Calculated properties

When a vacant zirconium site in zircon-type ZrSiO4 (charge -2, atom: O with 1 O at 1.49 Å and 1 Si at 1.70 Å, 1.9 Å from the defect) is calculated with r2SCAN, the O Bader charge q (ground state) is -0.79 e and the defect-induced change in the Bader charge on oxygen is 0.69 e.
We ran r²SCAN on r²SCAN+rVV10 geometries on a surface O atom (bonded to Si, and to Mo of the adsorbate; 0.1 Å above the adsorbate-free surface's top heavy atom) beside the adsorbed product of the step O-MoOCl3* + NH3 → O-MoOCl2(NH2)* + HCl (earlier: MoOCl4 binds at O-H and loses Cl as HCl) on α-cristobalite SiO2(101) slab with single (Q3) silanols at a coverage of 4.9 nm⁻² (surface concentration Γ = 0.61 nm⁻²) (remark: the product may have lower forms) and found that its ground-state q_Bader(O) is -1.34 e and its final-state partial charge on O from Bader analysis, including the charge of the core hole is -0.81 e.
We ran r²SCAN on r²SCAN+rVV10 geometries on a surface O atom (bonded to H and Al, and to Ga of the adsorbate; 0.6 Å below the adsorbate-free surface's top heavy atom) beside intact adsorbed GaEt3 on amorphous Al2O3 bearing 7.2 OH groups per square nanometer (surface concentration Γ = 0.90 nm⁻²) (remark: one small patch, and a learned potential made the glass; the surface is metastable, as it has a lower form) and found that its ground-state q_Bader(O) is -1.40 e and its final-state partial charge on O from Bader analysis, including the charge of the core hole is -1.02 e.
We ran r2SCAN on a complex of indium-site hafnium and zinc-site magnesium in monoclinic InGaZnO4 (P2/m) (row-type Ga/Zn order, net charge +1, at the In position surrounded by 6 O between 2.17 and 2.23 Å away) and found that its net Bader charge of one oxygen atom located 3.0 Å from the center of the defect, for the higher-valued of 2 kinds of site there is -1.31 e, its QTAIM charge of a single O atom 3.2 Å away from the defect centre is -1.32 e, its QTAIM charge of a single O atom 3.5 Å away from the defect centre is -1.34 e, its QTAIM charge of a single O atom 3.8 Å away from the defect centre is -1.31 e, its QTAIM charge of a single Ga atom 4.1 Å away from the defect centre is 1.89 e and its QTAIM charge of a single O atom 4.2 Å away from the defect centre is -1.30 e.